Formula & Symmetry & Case & Method & Remark & Result \\
\hline
SiO2 on Si0.75Ge0.25(110) strained to Si & - & Si dangling bond (backed by three Si, a centre of the Pb family) with Sb in place of the Si near the interface, 0.8 Å into the Si0.75Ge0.25 from interface 2 & r2SCAN & one site in one model; shallow levels aren't counted & equilibrium defect charge state across the full band gap of Si$_{0.75}$Ge$_{0.25}$ 0.00 e \\
thermal ALD process for NiAl with Ni(CO)$_4$ as the first precursor and Al(C$_2$H$_5$)$_3$ as the second reactant on Al-terminated NiAl(100) & - & doses: 10 Pa for 2 s then 100 Pa for 10 s, with 5 s purges & a mean-field microkinetic model on rev-vdW-DF2 (worse than guessing on published processes) & this model missed its lab check; growth from the precursor alone may be false; the model has no sink for the precursor's carbon, so any that stays limits growth; saturation is unsure, as dense layers rebuild the surface; growth, with solid C favoured; the co-reactant alone keeps depositing its own metal & net Al growth per cycle at 100 °C 1.1 atoms/nm²; net Ni growth per cycle at 100 °C 0.77 atoms/nm² \\
decomposition of surface-bound COH to surface-bound CO and hydrogen adatom on Ir(100) & - & - & harmonic transition-state theory on rev-vdW-DF2 & this method missed its lab check on barriers & decadic logarithm of the forward rate coefficient in s⁻¹ at 200 °C 4.9; decadic logarithm of the forward rate coefficient in s⁻¹ at 300 °C 6.2; decadic logarithm of the forward rate coefficient in s⁻¹ at 400 °C 7.2; log₁₀(k_−1/s⁻¹), reverse step, per site with θ = 1 for each reacting adsorbate, T = 300 °C -2.3 \\
wurtzite AlN & P63mc & Be on Al's site next to Si on Al's site, charge +1, spin 1/2, about Cs symmetry, nucleus: Si with 4 N at 1.77 to 1.78 Å, part of the defect, 4.97 Å from the atom with the most spin & DD-PBE0 on HSE06 geometries & the isotropic part lacks core polarization & ²⁹Si isotropic hf coupling (A$_{xx}$ + A$_{yy}$ + A$_{zz}$)/3 -0.61 MHz; b(²⁹Si) (A∥ = a + 2b) -0.35 MHz \\
oxygen vacancy (V_O) close to the interface between amorphous La$_2$O$_3$ and amorphous SiO$_2$ & - & 5.9 Å into the amorphous SiO2 from interface 1, total charge 0, reaction: Si-Si + H2O → Si-OH + H-Si & HISS & one path at one site in one model; not checked against measurements & formation energy of the initial state from the neutral site and gas-phase H$_2$O -0.31 eV; apparent reaction barrier measured from the isolated neutral site and gaseous H$_2$O 1.00 eV; final-state energy, E$_{FS}$, with the bare neutral site and H$_2$O in the gas phase as the energy zero -1.50 eV \\
α-quartz SiO$_2$ & P3$_2$21 & sulfur-hydrogen pair (S$_{O}$–H$_{i}$), charge 0, spin 1/2, about C1 symmetry, nucleus: O with 2 Si at 1.60 to 1.61 Å, 2.4 Å from the atom with the most spin & HSE06 & this charge is never the stable one & p contribution to the site's PAW-sphere spin magnetisation 0.015 electrons \\
single Br atom on a freestanding 1H-MoS$_2$ monolayer with one S vacancy in the top surface & - & where it lands from below & r²SCAN+rVV10 & - & vertical height above the monolayer's mid-plane -4.14 Å; Bader net charge Q_Br -0.28 e; local magnetic moment of Br (PAW sphere) 0.38 μB; shortest distance between the guest Br and the S atoms of the sheet 2.62 Å; maximum displacement d$_{max}$ of any atom in the sheet 0.09 Å; total spin magnetic moment 1 μB \\
AlH2(hfac) adsorbed on Al/Cu-terminated θ-CuAl2(101) & - & hfac: hexafluoroacetylacetonate & rev-vdW-DF2 & - & d$_{max}$(Al-O) within the adsorbate 1.87 Å; d$_{max}$(O-C) within the adsorbate 1.45 Å; longest C–C bond in the adsorbed species 1.53 Å; d$_{max}$(C-F) within the adsorbate 1.36 Å \\
clean Ge(100)-p(2×2) surface with asymmetric dimers & - & surface Ge atom (bonded to 3 Ge, and to Si of the adsorbate; 0.5 Å below the adsorbate-free surface's top heavy atom) beside reacted Si2Cl6 (split into Cl5Si2 (on Ge) and Cl (on Ge)), coverage 0.78 per nm² & HSE06 ΔSCF on r²SCAN+rVV10 geometries & its lab check passed, but had no case like this; a 3p hole stands in for the 3d one; other products may be lower & Ge 3d5/2 core-level binding energy (CLBE, from the surface's pre-adsorption vacuum level, aligned to one measured peak) 34.02 eV; Ge 3d5/2 BE shift from the substrate signal 0.20 eV \\
GaSb & F-43m & Cd on Ga's site at the Sb core of the 90° Shockley partial, Burgers vector 1/6⟨112⟩, line along ⟨110⟩, glide plane (111), core structure: glide set, with the double-period reconstruction, one defect per 17.3 Å of line & dielectric-dependent r²SCAN hybrid on r²SCAN geometries & the same calculation in r2SCAN missed its lab check in Si; includes the potential of a charged line, which depends on the cell; an electronic state is unsure & defect–dislocation binding energy for q = -1, positive for attraction 0.62 eV \\
ordered Mg$_{0.5}$Zn$_{0.5}$O & Pmc2$_1$ & beryllium substituting for zinc (BeZn), an ordered alloy & r²SCAN with HSE06 band edges + a polaron self-interaction correction & - & E$_{ZPL}$ (electron capture, initial charge +1) 3.41 eV; relaxation energy for electron capture in charge state +1 1.28 eV; mean phonon energy ħω for electron capture at q = +1 46 meV; lower bound on the Huang–Rhys factor S for electron capture in charge state +1 27.8; classical NMP barrier (e⁻ capture, initial charge state +1) 0.89 eV; photoluminescence linewidth at 300 K for recombination of a conduction-band electron with the defect in charge state +1 0.68 eV \\
Ga$_2$O$_3$ in the amorphous phase & - & Ga atom (bonded to 4 O and 1 H; to 5 O without the defect; 1.74 Å from the defect) at an O vacancy holding two H (charge +2; as one H on metal and a hydroxyl; the missing O was bonded to 3 Ga; nearest metals Ga at 1.8 Å, Ga at 1.9 Å, Ga at 2.3 Å, Ga at 3.0 Å and Ga at 3.7 Å) & LAK on r²SCAN geometries & such values missed their lab check; a learned potential made the glass & gallium-71 quadrupolar coupling C_Q -9.0 MHz \\
α-Al$_2$O$_3$ & - & fluorine-yttrium pair (FO–YAl), charge -1 & r2SCAN & - & Bader charge of one Al atom 2.2 Å from the defect center 2.50 e; Bader charge of one Al atom 2.3 Å from the defect center 2.39 e; Bader charge of one O atom 2.3 Å from the defect center -1.62 e; Bader charge of one O atom 2.5 Å from the defect center -1.63 e; Bader charge of one Al atom 2.5 Å from the defect center 1.48 e; Bader charge of one O atom 2.6 Å from the defect center -1.62 e \\
a single P adatom on bare TiN(111), ending in Ti & - & - & transition-state theory on r²SCAN+rVV10 with rev-vdW-DF2's prefactor & this method missed its lab check on barriers; the program warned about an electronic state; the slab's magnetism may be an artefact & site-to-site jump frequency per path along the easiest direction at 25 °C 3.7e+08 s⁻¹; site-to-site jump frequency per path along the easiest direction at 100 °C 2.7e+09 s⁻¹; site-to-site jump frequency per path along the easiest direction at 250 °C 2.6e+10 s⁻¹; site-to-site jump frequency per path along the easiest direction at 400 °C 9.1e+10 s⁻¹ \\
RhAl & Pm$\bar{3}$m & lithium substituting for rhodium (LiRh), rich limits set by the pure elements or spontaneous vacancies, ignoring other compounds & r2SCAN & not checked against measurements & Li impurity formation energy in the Rh-rich limit, referenced to bulk Li 1.55 eV; Li impurity formation energy in the Al-rich limit, referenced to bulk Li -0.23 eV \\
interstitial hydrogen near the 4H-SiC(1$\bar{1}$00)/SiO$_2$ interface & - & 5.6 Å into the 4H-SiC from interface 2, bonded to 1 C at charge +1, bonded to 4 Si at charge -1 & r2SCAN & one site in one model; shallow levels aren't counted & stable charge state at the VBM of 4H-SiC 1 e; lowest-formation-energy charge state at the 4H-SiC conduction band minimum -1 e \\